Computed values

MgZnO₂ (Pmc2₁) with 12.5% Mo substitution for Zn (2.6×10²¹ cm⁻³), ordered alloy, periodic array of neutral dopants, at the undoped r2SCAN lattice, site symmetry m, no spin-orbit coupling / TASK on r2SCAN geometries (remark: not checked against measurements; the host is distorted throughout the cell; another form is close in energy, and other methods may prefer it; the valence band edge is ill-defined) / centre energy of the second-lowest majority-spin Mo d band in the conduction band relative to Ev: 5.76 eV / lower edge of the second-lowest majority-spin Mo d resonance in the conduction band relative to the valence band maximum: 4.87 eV / upper edge of the second-lowest majority-spin molybdenum d level in the conduction band above the valence-band maximum: 7.59 eV / filling of the second-lowest majority-channel Mo d resonance in the conduction band: 0.0 % / fraction of the second-lowest majority-spin Mo d conduction-band state localized on Mo: 45 %